## bare alpha-Al2O3 (0001), surface Al atom (bonded to 3 O, and to O of the adsorbate; 0.3 Å above the adsorbate-free surface's top heavy atom) beside intact adsorbed COS, at a coverage of 0.73/nm²
PBEsol ΔSCF on r2SCAN+rVV10 geometries results
remark: its lab check passed, but had no case like this; its calibration, in a metal, may not carry over
Al 2p3/2 binding energy (referenced to the vacuum level of the adsorbate-free surface, calibrated to one measured line): 78.78 eV

## adsorbate-free Al(111), surface Al atom (bonded to 9 Al, and to C of the adsorbate; 0.1 Å above the adsorbate-free surface's top heavy atom) beside the adsorbed product of the step W(CO)6 → W(CO)5* + CO*, at a coverage of 0.91/nm²
r2SCAN ΔSCF on r2SCAN+rVV10 geometries results
remark: its lab check passed, but had no case like this; the product may have lower forms
Al 2p3/2 binding energy (referenced to the Fermi level, calibrated to one measured line): 72.93 eV
XPS chemical shift of Al 2p3/2 from the substrate component: 0.28 eV
initial-state term of ΔEB(Al 2p3/2) relative to the substrate line: 0.19 eV
final-state relaxation term in BE(Al 2p3/2) − BE(substrate Al 2p3/2): 0.09 eV